First-principles data

compound; case; functional; remark; result
hydroxylated monoclinic ZrO2(-111) surface (4.5 bridging OH/nm²); "C atom (bonded to 2 H and 2 C; one of 2 alike) of intact adsorbed BuOH, 0.75 nm⁻² coverage"; PBEsol ΔSCF on r2SCAN+rVV10 geometries; "not checked against measurements; a bond of the surface opens"; core-level C 1s binding-energy shift (relative to C bonded to 2 H and 2 C in gaseous BuOH, a mean over 2 such atoms) -0.53 eV
Al2O3 (amorphous, 7.2 surface F per nm²); "C atom (bonded to 3 H and Si; C-Si 1.85 Å) of intact adsorbed SiMe2(NMe2)2, 0.90 nm⁻² coverage"; HSE06 ΔSCF on r2SCAN+rVV10 geometries; "not checked against measurements; one small patch, and a learned potential made the glass; the surface is metastable, as it has a lower form"; C 1s core-level binding energy minus that of C bonded to 3 H and one Si in SiMe2(NMe2)2(g) 1.66 eV
bare Cu(111); "C atom (bonded to O and Co; one of 2 alike) of intact adsorbed dicobalt hexacarbonyl tert-butylacetylene, coverage 0.67 per nm²"; RPBE ΔSCF on r2SCAN+rVV10 geometries; "not checked against measurements; partly dissociated, with a bond stretched by over 18%"; core-level C 1s binding-energy shift (relative to C bonded to O and Co in gaseous CCTBA, a mean over 6 such atoms, after adding the adsorbate-free surface's work function) -2.34 eV
4H-SiC with SiO2 films on its polar faces (model 4); "C atom (bonded to 1 C at 1.65 Å and 3 Si at 1.89 to 2.00 Å; 2.1 Å from the defect's centre; 1.3 Å into the 4H-SiC from the interface at the Si face (0001) of 4H-SiC) at a regular C-C bond with added 2 F (charge -2; 0.2 Å into the amorphous SiO2 from the interface at the Si face (0001) of 4H-SiC) in a stack"; r2SCAN ΔSCF on HSE06 geometries; "atoms' shifts narrowly missed their lab check; one small model of the interface; the passivant doesn't stay bonded at the defect"; C 1s binding energy shift with respect to the same atom without the defect -1.16 eV